Simulation summary

Formula & Functional & Result \\
\hline
film of Pt$_{2}$Si(101) on Bi$_{2}$O$_{2}$S(021) & r2SCAN+rVV10 & shortest nearest-neighbor distance across the interface 2.24 Å; interface dipole Δ 0.866 eV \\
film of NbGa$_{3}$(101) on B(11$\bar{2}$0) & r2SCAN+rVV10 & shortest nearest-neighbor distance across the interface 2.13 Å; interface dipole Δ 0.715 eV \\
film of Au(110) on CaZn$_{2}$As$_{2}$(0001) & r2SCAN+rVV10 & shortest nearest-neighbor distance across the interface 2.51 Å; interface dipole Δ 0.972 eV \\
film of BaWO$_{4}$(101) on SnO$_{2}$(101) & r2SCAN+rVV10 & work of separation (WoS) 1.02 J/m2; shortest nearest-neighbor distance across the interface 2.08 Å; interface dipole Δ -2.17 eV \\